GGA-PBE run on Ge2SeSnTe2 (space group P3m1, no. 156) finished: a-axis length = 4.231 angstrom, c lattice constant = 10.91 angstrom
GGA-PBEsol run on GeRuTi, (001) surface slab, thickness: approx. 12 Å, indexing: ordered cell finished: a-axis length = 3.944 angstrom, average nearest-neighbour interatomic distance = 2.584 angstrom, z_max − z_min of the atomic positions = 9.457 angstrom
r2SCAN meta-GGA run on AsCNb2 MAX phase (space group P6_3/mmc, no. 194), point defect B_{C}, with 12.5% boron finished: a-axis length = 3.349 angstrom, c lattice constant = 11.89 angstrom, average distance from the dopant site to its 6 nearest neighbors = 2.271 angstrom, volumetric strain based on volume per atom = 0.425 %
GGA-PBE run on Be4CdCu (space group F-43m, no. 216) finished: a-axis length = 6.322 angstrom